Computed values

When TbPtIn5 (space group P4/mmm) is calculated with r2SCAN+rVV10, the shear modulus of elasticity is 33 GPa and the tensile modulus is 87 GPa. We ran DFT-r2SCAN on Sr2Pt7AlAs3 (space group I-4m2) and found that its shear modulus of elasticity is 36 GPa and its tensile modulus is 100 GPa. When Mn5Pd (space group Cmmm) is calculated with DFT-r2SCAN, the shear modulus of elasticity is 53 GPa and the tensile modulus is 133 GPa. We ran DFT-r2SCAN on L12 TaIr3 (space group Pm-3m) and found that its shear modulus of elasticity is 230 GPa and its tensile modulus is 567 GPa.